First-principles data

HSE06 predicts that V_O with 2 added H near the a-HfO₂/a-InGa₃Zn₂O₈ interface (at a depth of 1.4 Å in amorphous InGa₃Zn₂O₈ from interface 1) (remark: one site in one model; the passivant doesn't stay bonded at the defect; this method missed its lab check) has an isotropic 69Ga hyperfine splitting constant of the atom bearing the most spin density, in the +3 charge state of 2057.6 MHz.
optB88-vdW//rev-vdW-DF2 gives the reaction CH2CCC* + O* → CHCCC* + OH* on Ru(0001) (remark: the same calculation in rev-vdW-DF2 missed its lab check) an activation barrier from reactants adsorbed at infinite separation of 1.82 eV.
r²SCAN+rVV10 predicts that MoCl5 adsorbed on a full inhibitor layer of 2,2,6,6-tetramethyl-3,5-heptanedione (enol) (bound by Hthd → C11H19O2* + ½ H2; 1.3 per nm²), less one molecule per cell, on pristine Mo(110) (in-plane cell area 1.54 nm²) (remark: not checked against measurements) has a molecular adsorption energy (negative if bound) of -7.27 eV.
r2SCAN predicts that the 10 O atoms (those within 4 Å of the defect) at an O vacancy holding one H (charge -1; as H on metal; the missing O was bonded to 2 In and 1 Ga; nearest metals Ga at 1.6 Å, In at 2.1 Å, In at 2.7 Å, Ga at 3.5 Å and Ga at 3.6 Å) in amorphous InGaZnO₄ quenched at 270 K/ps (remark: not checked against measurements; a learned potential made the glass; it may ionize in a larger cell; metals trap two of the electrons, and in HSE06 such forms are almost never as stable as charge +1; without the cell's charged background, about 0.2 eV higher per unit of positive charge) has an average initial-state O 1s core-level binding energy shift relative to the same atoms in the defect-free structure of -0.14 eV.
r2SCAN gives W on In's site near the interface of amorphous Al2O3 on bixbyite In2O3(001) (6.6 Å into the bixbyite In2O3 from interface 1) (remark: one site in one model; shallow levels aren't counted) a stable charge state across the band gap of bixbyite In₂O₃ of 3 e.
PBEsol ΔSCF on r²SCAN+rVV10 geometries predicts that a B atom (in B2H6; bonded to 3 H, and to O of the surface) of reacted B2H6 (rearranged) on HfO₂(1̄11) (monoclinic, clean surface) (areal coverage of 0.76 per square nanometer) (remark: not checked against measurements; other products may be lower) has a chemical shift ΔEb of the boron 1s binding energy relative to boron bonded to 4 hydrogen atoms and to boron in B₂H₆ vapour of -1.18 eV.
optB88-vdW//rev-vdW-DF2 gives the Si-terminated MoSi₂(101̄1) slab (hexagonal bulk structure) with CH₃CH₂CH₂CH₃ adsorbed (remark: the same calculation in rev-vdW-DF2 missed its lab check) an adsorption energy, with more negative values meaning stronger binding of -0.50 eV and a formation energy relative to CH₄(g) and H₂(g) of 1.46 eV.
RPBE on rescaled r²SCAN geometries predicts that interstitial F in cubic zirconium nitride (space group Fm3̄m) (most stable position, F coordination: 4 Zr + 4 N, F source: F₂(g)) (remark: not checked against measurements) has a solution energy E_sol excluding zero-point energy of 0.48 eV and an impurity solution energy after r2SCAN zero-point correction of 0.55 eV.
r2SCAN predicts that wurtzite GaN with Sc on 41.7% of the cation sites ((0001) film at -3% biaxial strain, one quasi-random Ga28Sc20N48 cell, single domain) (remark: not checked against measurements) has a piezoelectric tensor element e33 of 0.83 C m⁻², a piezoelectric tensor element e31 of -0.63 C m⁻², a piezoelectric tensor element e15 of -0.42 C m⁻² and a substrate-clamped piezoelectric coefficient (e31,f) of -1.01 C m⁻².
r²SCAN+rVV10 predicts that polar orthorhombic (Pca21) ZrO2 with Gd on 6.25% of the cation sites and compensating vacancies on 1.56% of the O sites ((111) film at 0% biaxial strain, one quasi-random Zr30Gd2O63 cell, single domain, axis 1 the long one and 3 along the polarization as counted from fluorite) has a clamped-ion piezoelectric stress constant e33 of 0.61 C m⁻², an e33 − e33^(0), with e33^(0) the clamped-ion term of -1.68 C m⁻² and an unrelaxed-ion elastic constant C33 of 420 GPa.
PBEsol on rescaled r²SCAN geometries predicts that O trapped at a vacancy in Ir (space group Fm-3m) (vacancies in equilibrium, under 1 bar of O2, if no compound forms) (remark: not checked against measurements) has a log10 of the oxygen solubility (atoms per host atom) at 100 °C of -30.9, a log10 of the oxygen solubility (atoms per host atom) at 400 °C of -18.9 and a log10 of the oxygen solubility (atoms per host atom) at 800 °C of -13.2.
HSE06 gives V_O defect in amorphous In-Ga-Zn oxide, In/Ga/Zn = 1/1/4 (simulation cell of 156 atoms, sample ID 1, Fermi level at the conduction band bottom, energies vs. ½O₂) (remark: a learned potential made the glass; not checked against measurements) a defect formation energy at the lowest-energy site, q = +2 of 2.20 eV and a defect formation energy at the lowest-energy site, q = 0 of 2.29 eV.
r²SCAN on HSE06 geometries gives a Te-vacancy complex in diamond cubic silicon (space group Fd3̄m) (charge +1, spin 1/2, about Cs symmetry, nucleus: Si with 4 Si at 2.36 Å, 3.81 Å from the atom with the most spin) an integrated spin magnetization in the atom's Voronoi volume of 0.036 electrons.
r²SCAN ΔSCF on r²SCAN+rVV10 geometries predicts that a Hf atom (in ClHHfO; bonded to O and Cl, and to 3 O of the surface) of the adsorbed product of the step (O)2HfCl2* + H2O → (O)2HfCl(OH)* + HCl (earlier: HfCl4 binds at O-H and loses Cl as HCl, then the grafted group loses Cl as HCl to another O-H) on amorphous SiO2 with 4.1 OH per nm² (coverage 0.69 per nm²) (remark: not checked against measurements; one small patch, and a learned potential made the glass; the surface is metastable, as it has a lower form; the product may have lower forms; less sure for a transition metal in a compound) has a ΔEB(Hf 4f7/2) relative to Hf bound to 4 Cl in HfCl₄(g) of -1.19 eV, a Hf 4f7/2 CLS in the initial-state approximation, relative to Hf bonded to 4 Cl in an isolated HfCl₄ molecule of -0.95 eV and a final-state contribution to the Hf 4f7/2 core-level shift relative to Hf bonded to 4 Cl in gas-phase HfCl₄ of -0.24 eV.
r2SCAN gives a P-on-In antisite defect in zinc-blende indium phosphide (charge +2, atom: P with 4 P at 2.25 Å, part of the defect) a ground-state partial charge on phosphorus from Bader analysis of 0.09 e and a change in P Bader charge relative to the perfect crystal of 0.91 e.
r²SCAN+rVV10 gives a wurtzite Al₀.₆₇Sc₀.₃₃N(0001) capacitor with short-circuited Mo(110) electrodes (8 cation planes thick, ordered alloy with zigzag chains of the rarer cation, bcc Mo strained to fit the film, abrupt single-domain model, with 2/3 N added for each outermost cation at its top interface, polarized toward the top interface) (remark: not checked against measurements) a ratio of the out-of-plane polarization in the middle of the film to that of the bulk of 103 %.